Simulation summary

rSCAN predicts that a neutral Rh vacancy in ScRhGa5 in P4/mmm (28-atom cell, from the pure elements) (remark: doubtful: it includes the strain energy of another functional's geometry) has a formation enthalpy of 2.5 eV. HSE gives Mg_Cr^{0} in MgCr2Te4 in #227 (28-atom simulation cell, with respect to the elemental phases) (remark: doubtful: it includes the strain energy of another functional's geometry) a formation enthalpy of 0.1 eV.